Calculated properties

Crystal & Symmetry & System & Theory & Remark & Result \\
\hline
Ru & No. 225 & tensile axis [111], superimposed isotropic tension held at 2 GPa, remaining stresses relaxed, with the hydrostatically expanded crystal as the stress and strain reference & r2SCAN & - & transverse strain (along [1-10], at 1% tensile strain) -0.2 %; transverse strain (along [1-10], at 2.5% tensile strain) -0.4 % \\
uncovered (110) face of tungsten & - & band of the symmetric W-F stretch of F bonded to two W (mixed with the W-F stretch of F bonded to Mo and W; one mode per cell) at the reacting site after the step MoF6 → MoF5* + F*, 1.1 nm² surface cell & r²SCAN+rVV10 & not checked against measurements; the product may have lower forms & infrared intensity (per cell, field normal to the surface) 0.2 km/mol \\
interstitial F at the Σ9 (221)[1-10] symmetric tilt grain boundary in fluorite CoSi2 & - & 1.27 nm² per solute atom & RPBE & not checked against measurements; the two sides sheared, so it depends on the coverage; the fracture surfaces are metastable & Rice-Wang change in the work of separation per solute atom (negative if embrittling) (solute left where the cleavage finds it) -3.10 eV \\
N on O's site near the interface of monoclinic HfO2(001) on amorphous SiO2 & - & m-HfO$_{2}$, d = 0.5 Å from interface 2, site with 2 Hf and 1 Si neighbours & HSE06 & one site in one model; involves a charge at which the stack's own anions bond to each other; this method missed its lab check & transition level above valence band of amorphous SiO2 (+1/0) 1.66 eV; transition level below conduction band of amorphous SiO2 (+1/0) 5.82 eV \\
gaseous Ru(CO)4(NH3) & - & name: amminetetracarbonylruthenium & binary-encounter-Bethe (BEB) theory on G0W0 levels//ωB97X-D3(BJ) & not checked against measurements & total electron-impact ionization cross section at 50 eV 19.9 Å²; total electron-impact ionization cross section at 70 eV 21.7 Å²; total electron-impact ionization cross section at 100 eV 21.8 Å²; total electron-impact ionization cross section at 200 eV 18.2 Å²; total electron-impact ionization cross section at 500 eV 11.2 Å²; total electron-impact ionization cross section at 1000 eV 6.90 Å² \\
β-Ga$_{2}$O$_{3}$ & - & vacancy–N complex (V$_\text{Ga}$–N$_\text{O}$), with the Ga site 4-coordinated by O (⟨d⟩ = 1.84 Å) and the O site 3-coordinated by Ga (⟨d⟩ = 1.87 Å), net spin moment 0 μ_B at q = +2, 1 μ_B at q = +1 & r2SCAN & one charge is never the lowest (negative U); the same atoms are lower as another defect; it has rearranged away from the named sites; from an extrapolated curve; such values missed their lab check & relaxation energy (charge +1, from the geometry of charge +2) 1.47 eV; Huang Rhys factor (charge +1, from the geometry of charge +2) 35 \\
zinc-blende GaP & F-43m & N on P's site next to Zn on Ga's site, charge -1, C3v symmetry & PBEsol at r²SCAN's lattice & - & mean distance from N to 3 Ga neighbours (for the defect's N, 64-site cell, one k-point) 2.014 Å \\
reaction AlCpI* → Al(Cp)* + I* on Al-terminated Ni2Al3(10-11) & - & - & RPBE//rev-vdW-DF2 & - & activation barrier from the adsorbed reactant 0.07 eV \\
a single Ag adatom at an A step (with a square microfacet) of Zn(0001) & - & - & RPBE & the same calculation in r2SCAN+rVV10 missed its lab check on barriers & hopping barrier on the upper terrace 0.030 eV; hopping barrier along the step's foot 0.212 eV; barrier for descending the step by a hop, from its upper edge 0.001 eV; Ehrlich-Schwoebel barrier by a hop (descent saddle less terrace saddle) -0.110 eV; barrier for descending the step by exchange, from its upper edge 0.020 eV; Ehrlich-Schwoebel barrier by exchange (descent saddle less terrace saddle) -0.092 eV \\
wurtzite GaN & P63mc & As on N's site next to Zn on Ga's site, charge 0, spin 1/2, about Cs symmetry, nucleus: As with 3 Ga at 2.28 to 2.29 Å and 1 Zn at 2.37 Å, part of the defect and with the most spin & PBEsol on HSE06 geometries & the isotropic part lacks core polarization; in a test radical the isotropic part was over 25% off the all-electron value & isotropic ⁷⁵As hyperfine coupling a 86.6 MHz; axial ⁷⁵As hyperfine coupling b (A∥ = a + 2b) 160 MHz \\
clean Ir(111) single-crystal surface & - & ordered monolayer of the phosphonic acid C11H25O3P (R-PO(OH)2 → RPO3H* + ½ H2, R = undecyl), surface density 5.24 molecules per nm², 1 in each cell & optB88-vdW on rev-vdW-DF2 geometries & not checked against measurements; a thicker slab probably binds a little more strongly & reaction energy per molecule (from the uncoated surface and the gas, negative if favourable) -2.49 eV \\
amorphous multicomponent oxide with In, Ga and Zn cations in a mole ratio of 1:3:6 & - & O atom (bonded to 2 Ga and 2 Zn; 3.44 Å from the defect) at an O vacancy holding one H (charge +1; as H on metal; the missing O was bonded to 1 Ga and 3 Zn; nearest metals Zn at 1.6 Å, Ga at 2.3 Å, Zn at 2.5 Å, Ga at 3.0 Å and Zn at 3.2 Å) & r2SCAN & such values missed their lab check; a learned potential made the glass & quadrupole coupling C_Q of ¹⁷O 3.66 MHz; field-gradient asymmetry η 0.59 \\